[r2SCAN+rVV10] radium lead sulfide (RaPb5S6) (space group C2/m, No. 12): closest Pb–S contact distance = 2.86 Å, closest Ra–S contact distance = 3.14 Å
[r2SCAN] intermetallic Y2Pd4Ga3Sn (space group P-4m2, No. 115): interband contribution to ε2 at 3 eV = 8.6, interband contribution to ε2 at 5 eV = 6.3